Simulation summary

[DFT-PBEsol] Fe3CoPdPt (P2/m), 2 + 2 superlattice: average bond length from Pd to its 13 closest atoms = 2.685 angstrom, average bond length from Pt to its 13 closest atoms = 2.690 angstrom
[DFT (r2SCAN)] Co2NiPdSi4 (P1), 2 + 2 superlattice: average bond length from Pd to its 13 closest atoms = 2.626 angstrom